Computed values

| crystal | case | method | remark | calculated energy band gap (counting any defect levels) [eV] |
|---|---|---|---|---|
| wurtzite AlN with In on 8.33% of the cation sites, with the dopants filling adjacent basal planes in turn | stress-free, Al44In4N48 cell | HSE | this method missed its lab check | 4.55 |